When triclinic Gd2Co2B3C (#1) is calculated with GGA-PBEsol, the mean nearest-neighbor distance dNN(B) is 1.615 Å.